DFT results

Hg2Cd2ZnSe2Te3 (Cm) | DFT (PBEsol) | ΔE_mix vs. Cm Cd3Hg2Se2Te3 and Cm Zn3Hg2Se2Te3 2.385 meV per atom